Computed values

[r2SCAN and HSE06] Cu2MgP2O8 (P1, triclinic) (remark: signs depend on the cell's orientation): piezoelectric charge constant (d31) = -0.5 pC/N, piezoelectric charge constant (d32) = -1.3 pC/N, piezoelectric charge constant (d33) = 0.2 pC/N, piezoelectric charge constant (d34) = 1.4 pC/N, piezoelectric charge constant (d35) = 2.7 pC/N, piezoelectric charge constant (d36) = -0.1 pC/N
[HSE06+SOC] cubic trisodium antimonide (Fm-3m, cubic), hole transport: 600 K Seebeck coefficient when doped to 1e+18 carriers per cubic centimeter = 650 μV/K, 600 K Seebeck coefficient when doped to 1e+19 carriers per cubic centimeter = 452 μV/K, 600 K Seebeck coefficient when doped to 1e+20 carriers per cubic centimeter = 262 μV/K, 600 K Seebeck coefficient when doped to 1e+21 carriers per cubic centimeter = 111 μV/K